DFT results

Calculations on Ti2AlSn (I-4m2) with DFT-HSE06 yield a lowest optical phonon at the zone centre (negative if imaginary) of 150.6 cm⁻¹.

Calculations on BaIrNiAu (R3m) with r²SCAN+rVV10 yield a density of states within about 0.2 eV of the Fermi level of 0.536 states/eV per atom and a mean Fermi velocity of 3.673 10⁵ m/s.

Calculations on Li2GeSe2Te (Imm2) (+3% (001) biaxial strain) with HISS+SOC yield a calculated smallest direct gap of 1.970 eV.

Calculations on Sr2CuAgAl4Si2 (C2) with DFT (LDA) (remark: doubtful: it includes the strain energy of another functional's geometry) yield an energy of formation of -0.34 eV per atom.